Computed values

Within r2SCAN, Si segregated at the fcc Cu Σ5 (310)[001] symmetric tilt GB (dopant on Cu site, 4.95 dopant atoms/nm²) is found to have a shortest Si-Cu distance of 2.38 Å, a Bader charge of the Si solute of 0.11 e and an expansion normal to the boundary, relative to the clean one of 0.09 Å.